First-principles data

Compound & System & Method & Remark & Nearest-neighbor Li-C distance (charge state +1) [Å] & off-center displacement of Li (charge state +1) [Å] \\
\hline
4H-silicon carbide & lithium substituting for carbon (Li$_{C}$), site 2a, first coordination shell 4 × Si, average site–Si distance 1.89 Å & r²SCAN & this charge state isn't settled & 1.89 & 1.76 \\